Calculated properties

At the HSE level, C_i near the SiO₂/4H-SiC(0001) and (000-1) interfaces (structure model 3) (1.3 Å into the amorphous SiO2 from interface 1, the Si face, (0001), of 4H-SiC against SiO2, bonded to 1 O + 1 Si at charge +2, bonded to 1 O + 2 Si at charge -2) (remark: one site in one model; includes a wider rearrangement of the stack; this method missed its lab check) shows an E_t − E_v (+1/0), 4H-SiC of 0.36 eV, a +1/0 charge-transition level with respect to the 4H-SiC CBM, positive below it of 2.78 eV, a +1/0 CTL referenced to the VBM of amorphous SiO₂ of 2.92 eV, a trap depth below the conduction band of amorphous SiO₂, +1/0 transition of 4.55 eV, an E_t − E_v (0/-1), 4H-SiC of 2.98 eV and a 0/-1 charge-transition level with respect to the 4H-SiC CBM, positive below it of 0.16 eV.
According to optB86b-vdW, a parallel bilayer of GaSe-type AlSe on HfSe2 in AbC CaaC stacking (sites lettered from the bottom, anions in capitals, strained to a common lattice) (remark: not checked against measurements) has a Δφ (electrostatic potential in vacuum, above minus below) of 125.2 mV.
At the r2SCAN+rVV10 level, graphene-supported Nb_6 cluster (lowest form found, unreacted with the surface) (remark: this method missed its lab check) shows a per-atom dissociation energy of the supported cluster into isolated adatoms of 2.97 eV, a per-atom energy with the bulk metal as zero of 2.49 eV, an average binding energy per atom of the supported cluster, free-atom reference (positive = bound) of 4.27 eV, an E_frag (4 + 2 atoms, fragments adsorbed) of 5.54 eV and an E_frag (3 + 3 atoms, fragments adsorbed) of 4.71 eV.
At the RPBE//rev-vdW-DF2 level, AlH2Cp adsorbed on Al/Cu-terminated η2-CuAl(001) (axes b < c < a) (remark: the same calculation in rev-vdW-DF2 missed its lab check on binding energies) shows a free energy of adsorption with harmonic vibrational contributions at 200 °C and 10 Pa of 0.06 eV, a free energy of adsorption with harmonic vibrational contributions at 300 °C and 10 Pa of 0.33 eV and a free energy of adsorption with harmonic vibrational contributions at 400 °C and 10 Pa of 0.60 eV.
According to r2SCAN+rVV10, the etch step (*Ge)(*Si)(*SiF)GeF + HF(g) → (*Si)(*SiF)GeF2 + *GeH (HF breaking the Ge-Ge back bond) on (100)-oriented Si₀.₅Ge₀.₅ with a 2×1 surface whose dimer atoms each carry one F (at the Ge that starts bonded to F at 1.75, Si at 2.40, Si at 2.47 and Ge at 2.43 Å, whose 2.43 Å bond breaks, 1.22 nm² cell) (remark: one random arrangement of the alloy) has a Ge-F distance at the transition state (a bond that the reaction forms) of 1.95 Å, a Ge-H distance at the transition state (a bond that the reaction forms) of 1.86 Å, a fluorine–hydrogen separation in the transition state for the bond that breaks of 1.14 Å, a TS bond distance of the Ge–Ge bond cleaved in the reaction of 3.00 Å and a lower bound on the imaginary frequency of the transition state of 666 1/cm.
At the r²SCAN level, a Zn atom (bonded to 6 O; to 4 O without the defect; 3.74 Å from the defect) at an O vacancy with one H 3.2 Å away (charge -1; as H on metal; the missing O was bonded to 4 Zn; the metals nearest to the vacant site are Zn at 1.5 Å, Zn at 1.6 Å, Zn at 2.0 Å, Zn at 2.7 Å and Zn at 3.2 Å) in amorphous In-Zn-O with In:Zn = 1:3 (remark: not checked against measurements; a learned potential made the glass; it may ionize in a larger cell; metals trap two of the electrons, and in HSE06 such forms are almost never as stable as charge +1; without the cell's charged background, about 0.2 eV higher per unit of positive charge; with the core hole its sign may differ) shows a Zn 1s XPS binding energy shift (initial-state approximation) referenced to the mean of all Zn sites in the defect-free film of -0.32 eV and an initial-state Zn 1s core-level binding energy shift relative to the same atom in the defect-free structure of -0.30 eV.
At the r2SCAN molecular dynamics level, the recoil ejection of WH from the surface of H/W(110) at a coverage of 4.7 atoms/nm² (kick along the outward normal to the group WH as a whole with ligands that it shared with its neighbours, which has 10 W-W, 1 W-H and 2 H-W bonds to the surface and whose W lies 1.11 Å below the highest atom, 0.85 nm² cell at 0 K, one trajectory after a recoil of 11.4 eV, the departing fragment being the kicked atoms with any ligands that hung on them, less any that have broken away) shows a backward pull on the departing fragment at 16.19 fs of 3.83 eV/Å, a backward pull on the departing fragment at 31.59 fs of 3.02 eV/Å, a backward pull on the departing fragment at 48.84 fs of 3.75 eV/Å, a backward pull on the departing fragment at 70.84 fs of 3.59 eV/Å, a backward pull on the departing fragment at 95.04 fs of 2.68 eV/Å and a backward pull on the departing fragment at 125.43 fs of 1.87 eV/Å.
According to harmonic transition-state theory on rev-vdW-DF2, the elementary step MoCl₄* → MoCl₃* + Cl* on the Si-terminated (110) surface of Mo₃Si at a preadsorbed Si coverage of 8.9 nm⁻² (1.35 nm² cell) (remark: this method missed its lab check on clean surfaces' barriers; no saddle was found on the path; may be too fast, as any rise to the separated fragments isn't counted) has a log10 k_fwd (s⁻¹) at 200 °C of 13.0, a log10 k_fwd (s⁻¹) at 300 °C of 13.1, a log10 k_fwd (s⁻¹) at 400 °C of 13.1 and a log10 γ at 300 °C, γ = reaction probability per gas-surface collision of 0.0.
According to r2SCAN+rVV10//rev-vdW-DF2, NH₃(ads) → NH₂(ads) + H(ads) on acetylacetonate-covered Mo(321) (1.8 ligands/nm²) (1.67 nm² cell, acac: acetylacetonate) (remark: not checked against measurements; the layer has a lower arrangement that the search missed) has a reaction energy for separately adsorbed reactants and products of -1.66 eV.
At the HSE level, F on O's site in amorphous Ga-Zn oxide (Ga:Zn = 2:1) (at an O site originally bonded to Ga at 1.84 Å, Ga at 1.88 Å, Zn at 1.96 Å) (remark: a learned potential made the glass; not checked against measurements; one site in one model; includes a lasting rearrangement of the glass) shows a Fermi level, counted upwards from the conduction band minimum, at which the ion takes two electrons and parts into a neutral O vacancy and a distant ion (charge +1) of 0.33 eV.
According to HSE06 on r2SCAN geometries, an O atom (neighbours Ga at 1.87 Å (which has 4 O), Ga at 1.92 Å (4 O), In at 2.13 Å (4 O); 4.08 Å from the defect) at an O vacancy holding one H (charge 0; as H on metal; the missing O was bonded to 4 In; nearest metals In at 2.0 Å, In at 2.3 Å, In at 2.4 Å, Ga at 3.4 Å and Ga at 3.6 Å) in amorphous In-Ga-O with In:Ga = 1:2 (remark: a learned potential made the glass; it may ionize in a larger cell; this form is never the stable one in HSE06) has a N_s↑ − N_s↓ in the atom's PAW sphere of 0.018 electrons and an atomic p spin population (PAW sphere) of 0.025 electrons.
At the HSE level, an interstitial molybdenum atom (Moᵢ) in gallium mononitride (charge +3, spin 3/2, about Cs symmetry, nucleus: Ga with 4 N at 1.82 to 2.21 Å, 1 Mo at 2.48 Å and 1 Ga at 2.62 Å, 2.48 Å from the atom with the most spin) (remark: the isotropic part lacks core polarization) shows a ⁶⁹Ga A-tensor eigenvalue of least magnitude of -11.7 MHz, a gallium-69 hyperfine parameter along the principal axis of second-strongest coupling of -24.0 MHz and a largest-magnitude principal value of the ⁶⁹Ga hyperfine tensor of -26.2 MHz.
According to HSE, substitutional nitrogen on the oxygen site paired with substitutional lithium on the magnesium site (NO–LiMg) in magnesium monoxide (charge +1, spin 1/2, about C1 symmetry, nucleus: N with 1 O at 1.44 Å, 1 Li at 1.90 Å and 3 Mg at 2.01 to 2.32 Å, part of the defect and with the most spin) (remark: this charge is never the stable one) has a PAW-sphere p spin population of the atom of 0.492 electrons.
According to r²SCAN, a beryllium monovacancy paired with substitutional fluorine on the oxygen site (VBe–FO) in α-beryllium monoxide (in its lowest form at each charge) (remark: not checked against measurements) has a min eig(P_ij), elastic dipole tensor, q = -1, E_F − E_VBM = 0 (positive for expansion) of 0.2 eV, an elastic dipole tensor, middle principal component, q = -1, E_F at VBM, positive if the defect expands the lattice of 6.6 eV and a most positive principal value of the elastic dipole tensor for charge state -1, Fermi level pinned at the VBM (positive for an expansive defect) of 7.3 eV.
At the transition-state theory on RPBE with r2SCAN+rVV10's prefactor level, a single Ag adatom at an A step (with a square microfacet) of Zn(0001) (remark: the same calculation in r2SCAN+rVV10 missed its lab check on barriers; only a scale, as the barrier is under 3 kT) shows a terrace site-to-site jump frequency per path at 25 °C of 4.1e+11 s⁻¹, a terrace site-to-site jump frequency per path at 100 °C of 5.2e+11 s⁻¹, a terrace site-to-site jump frequency per path at 250 °C of 6.8e+11 s⁻¹ and a terrace site-to-site jump frequency per path at 400 °C of 7.9e+11 s⁻¹.
At the RPBE on rescaled rev-vdW-DF2 geometries level, subsurface interstitial N under the Si/Ti-terminated C54-TiSi2(131) surface (axes a < b < c, 1.4 N atoms/nm², most stable site up to 2.15 Å deep) (remark: the same calculation in rev-vdW-DF2 missed its lab check on pure metals) shows an absorption energy of N relative to NH₃(g) − 3/2 H₂(g) (negative = exothermic) of 1.11 eV and an energy relative to the N adatom of 1.50 eV.
At the r²SCAN level, Mo_i in amorphous Y₂Si₂O₇ (charge 0, mean over cells) (remark: a learned potential made the glass) shows a QTAIM charge of Mo at the transition state of migration of 0.95 e, a transition-state total magnetic moment for migration of 3 μB, a d_min(Mo–X), X = any atom, migration saddle point of 2.05 Å and an E_strain(TS) of the amorphous host, migration of 6.18 eV.
At the level of a mean-field microkinetic model on optB88-vdW//rev-vdW-DF2 (worse than guessing on published processes), thermal ALD of WSi₂ on Si-terminated tetragonal WSi₂(112) using W(C₆H₆)₂, SiCl₄ and H₂ in sequence (doses: 10 Pa for 2 s then 100 Pa for 10 s then 100 Pa for 10 s, with 5 s purges) (remark: this model missed its lab check; the model has no sink for the precursor's carbon, so any that stays limits growth; some by-products' volatility is assumed; no growth of WSi2; that may be false, as this functional puts deposition too far uphill; the lack of growth may be false, as a ligand can't leave in the model) shows a net number of Si atoms deposited per unit area per cycle at 100 °C of 0.00 atoms/nm² and a net number of W atoms deposited per unit area per cycle at 100 °C of 0.00 atoms/nm².
According to DD-r2SCAN, substitutional aluminum on the silicon site paired with substitutional aluminum on the silicon site (AlSi–AlSi) in 4H-carborundum (on the quasi-cubic site of Si and the quasi-cubic site of Si, net spin 2 μB at charge 0 and 1 μB at charge -1, in a metastable form at charge -1) (remark: the spin is unsure; such values missed their lab check) has an emission bandwidth at 0 K for electron capture by a center of charge 0 of 0.28 eV.
According to B3LYP-D4/C-PCM, the aqueous cleavage of the Si-C bond of SiF3-CH2Si(OH)3 (a cluster model of SiC or SiCO) by OH⁻ (3 further explicit waters, etchant at 1 mol/L, associative path) (remark: this method missed its lab check) has a free energy difference at 25 °C between the two points that fix the ωB97M-V barrier (upper minus lower) of 162.7 kJ mol⁻¹.
According to HSE, substitutional selenium paired with substitutional platinum (SeSi–PtSi) in elemental silicon (charge 0, spin 1, about C3v symmetry, nucleus: Si with 4 Si at 2.36 Å, 3.81 Å from the atom with the most spin, mean of 6 alike) (remark: the ground state is unsure; sensitive to the k-mesh; rough, as it's sensitive to the k-mesh; the isotropic part lacks core polarization) has a smallest-magnitude principal value of the ²⁹Si hyperfine tensor of -17.9 MHz, a ²⁹Si principal hyperfine coupling constant (intermediate in magnitude) of -18.9 MHz and a silicon-29 hyperfine interaction along the principal axis of strongest coupling of -24.3 MHz.
At the r²SCAN level, substitutional silver on the indium site (AgIn) in bixbyite diindium trioxide in Ia-3 (in its lowest form at each charge) (remark: the supercell may bias an open shell's anisotropy; not checked against measurements) shows a min eig(P_ij), elastic dipole tensor, q = -1, E_F − E_VBM = 0 (positive for expansion) of 2.1 eV, an elastic dipole tensor, middle principal component, q = -1, E_F at VBM, positive if the defect expands the lattice of 4.9 eV and a most positive principal value of the elastic dipole tensor for charge state -1, Fermi level pinned at the VBM (positive for an expansive defect) of 5.1 eV.
According to r2SCAN-D4/SMD//B3LYP-D4, wet-chemical oxidation of the Ge–Ge bond in the germanium model GeH₂(GeH₃)-GeH₃ with aqueous H₂O₂ as the oxidant (6 further explicit waters, etchant at 1 mol/L, one-step oxidation) (remark: this method missed its lab check; the change with temperature is unreliable; another saddle is lower in this method; ωB97M-V's barriers for Ge and SiGe are far above those from measured etch rates) has a log10 of the Eyring rate constant per bond (s⁻¹) at 80 °C and 1 M etchant of -8.7.
According to DD-r2SCAN, Fe on Zr's site in monoclinic ZrO2 in P21/c (net spin 4 μB at charge 0 and 5 μB at charge -1) (remark: the spin is unsure; such values missed their lab check) has an emission bandwidth at 0 K for electron capture by a center of charge 0 of 0.61 eV.
According to rev-vdW-DF2, SiHI₂ adsorbed on F-precovered (16.3 nm⁻²) Si-terminated NbSi₂(10-12) (1.53 nm² cell) (remark: the surface itself rearranges; the layer rearranges into a lower form than its reference; the layer has a lower arrangement that the search missed; may include a further rebuilding of the surface) has a shortest adsorbate-surface Si-Si bond length of 2.40 Å, a longest intra-adsorbate I-Si bond length of 2.45 Å and a Si–H bond length in the adsorbate of 1.48 Å.
At the r²SCAN level, an In atom (bonded to 5 O; to 6 O without the defect; 2.47 Å from the defect) at interstitial H (charge -1; as a hydroxyl; nearest metals In at 2.4 Å, In at 2.5 Å, In at 2.6 Å, Zn at 2.6 Å and In at 2.9 Å) in amorphous In-Zn-O with In:Zn = 2:1 (remark: such values missed their lab check, which had only other elements; a learned potential made the glass; the structure isn't a minimum in HSE06; it may ionize in a larger cell; metals trap two of the electrons, and in HSE06 such forms are almost never as stable as charge +1; includes a lasting rearrangement of the glass) shows an indium-115 quadrupolar coupling C_Q of 215 MHz and an asymmetry η_Q of the quadrupole coupling tensor of 0.70.
According to RPBE on r2SCAN geometries, substitutional iron on the silicon site (FeSi) in trinickel silicide in Pm-3m (remark: not checked against measurements) has a solution energy of Fe relative to bulk Fe and bulk Si of 1.73 eV.
According to DD-r2SCAN, substitutional tantalum on the hafnium site paired with substitutional calcium on the hafnium site (TaHf–CaHf) in monoclinic hafnium(IV) oxide (in its lowest form at each charge) (remark: the pair may not be bound; not checked against measurements) has a (3-/2-) defect level above the top of the valence band of 6.13 eV, a shift per unit pressure of the (-2/-3) defect level measured from the valence band edge, E_T − E_V of 35 meV/GPa and a shift per unit pressure of the (-2/-3) trap depth measured from the conduction band edge, E_C − E_T of -27 meV/GPa.
According to HSE06-D3(BJ)//r2SCAN+rVV10, the reaction Ga-O-H* + SiCl4 → Ga-O-SiCl3* + HCl (next cycle's ligand exchange; following O-H* + GaMe3 → O-GaMe2* + CH4 and then O-GaMe2* + H2O → O-GaMe(OH)* + CH4 and then O-GaMe(OH)* + H2O → O-Ga(OH)2* + CH4; the grafted Ga is bonded to one O and one OH of the surface) on α-cristobalite SiO2(101) with 4.9 single silanols per nm² (1.63 nm² cell) (remark: not checked against measurements; the starting surface has a lower form) has a binding energy of the reactant to the surface (negative if bound) of -0.58 eV, a reaction energy with reactants and products at infinite separation of -0.62 eV, an E(separated products) − E(separated reactants) at the best site found of -0.75 eV, an energy of the adsorbed products relative to the separated reactants, prior to desorption of -1.01 eV and a ΔE_des (gaseous product) of 0.39 eV.
At the HSE level, substitutional scandium on the aluminum site paired with substitutional magnesium on the aluminum site (ScAl–MgAl) in aluminium nitride (charge 0, spin 1/2, about Cs symmetry, nucleus: Al with 4 N at 1.87 to 1.90 Å, 1.9 Å from the atom with the most spin) shows a quadrupole coupling constant C_Q(²⁷Al) of 5.44 MHz, an asymmetry of the EFG tensor of 0.57, a net spin within the atom's Voronoi cell of -0.006 electrons, a N_s↑ − N_s↓ in the atom's PAW sphere of -0.003 electrons, a PAW-sphere p spin population of the atom of -0.005 electrons and a d-orbital spin population in the atom's PAW sphere of 0.002 electrons.
At the PBE0-D3(BJ)/SMD//B3LYP-D4 level, the breaking of the Si–O bond by aqueous H₃PO₄ plus H₃O⁺ in a Si(NH₂)(OH)₂-OSiH₃ cluster representing silicon oxynitride (3 further explicit waters, etchant at 1 mol/L, its parts already together, associative path) (remark: this method missed its lab check) shows a Gibbs energy change ΔG for forming the prereaction complex from the separated reactants at 25 °C of -19.7 kJ mol⁻¹, a ΔG‡(TS1) vs. separated reactants (Si–O formation, 25 °C) of 17.5 kJ mol⁻¹, a Gibbs free energy at 25 °C of adduct intermediate Int1 referenced to the infinitely separated reactants of -2.1 kJ mol⁻¹, a G(TS2) − ΣG(isolated reactants) for the Si–O bond-forming step at 25 °C of 39.3 kJ mol⁻¹, a G_rel of intermediate 2 (adduct, 25 °C, reference: reactants at infinite separation) of 0.5 kJ mol⁻¹ and a Gibbs free energy change at 25 °C from the isolated reactants to the third transition state (transfer of hydrogen) of 0.5 kJ mol⁻¹.
At the PBEsol on r2SCAN geometries level, Osᵢ diffusion in titanium(IV) carbide in Fm-3m (remark: not checked against measurements) shows an activation energy for migration in three dimensions of 1.58 eV and a highest saddle-point energy along the Os diffusion path relative to bulk Os of 10.25 eV.